Formula; Case; Theory; Remark; Electron work function [eV]
Mo₂ReS₅Se; atomically thin sheet; DFT-PBEsol; doubtful; 4.02